Computed values

formula & symmetry & system & theory & remark & A_iso(²⁹Si) [MHz] & ²⁹Si anisotropic HFCC A_aniso (A∥ = A_iso + 2A_aniso) [MHz] \\
\hline
4H-SiC & P63mc & Mg on Si's site next to Si on C's site, 4H polytype, charge +3, spin 1/2, on the quasi-cubic site of C and the quasi-cubic site of Si, about Cs symmetry, nucleus: Si with 3 C at 1.83 to 1.91 Å and 1 Mg at 2.37 Å, with the most spin, mean of 2 alike & HSE06 hybrid DFT & the isotropic part lacks core polarization & -135 & -38.3 \\
β-silicon nitride & No. 176 & interstitial Rh atom, charge +1, spin 1, about S6 symmetry, nucleus: Si with 4 N at 1.72 to 1.76 Å, 3.47 Å from the atom with the most spin, mean of 6 alike & r2SCAN on HSE06 geometries & the isotropic part lacks core polarization & 1.80 & -0.31 \\
diamond cubic Si & Fd-3m & In on Si's site next to interstitial Cr, charge +1, spin 2, about Cs symmetry, nucleus: Si with 4 Si at 2.32 to 2.36 Å, 4.84 Å from the atom with the most spin, mean of 2 alike & r2SCAN on HSE06 geometries & the isotropic part lacks core polarization & -6.04 & -0.26 \\